Computed values

With r2SCAN, we obtain for YNi2Al9 intermetallic (I41/amd) a formation energy of -0.37 eV per atom.
Calculations on C14H18Cl2N6O6Pd (P-1) with r2SCAN+rVV10 yield a formation energy of -0.15 eV per atom.